Calculated properties

LAK run on Heusler SnCuRh2 (remark: not checked against measurements) finished: Fermi surface area summed over both spins = 22.8 Å⁻², mean Fermi velocity = 7.21 ×10⁵ m/s, density of states at the Fermi level = 0.394 states/(eV atom)